Computed values

| Compound | Space group | Theory | Largest local magnetic moment (spin contribution) [μ_B] |
|---|---|---|---|
| MgCuAl4O8 (magnesium copper aluminum oxide) | F-43m, #216 | PBEsol | 0.609 |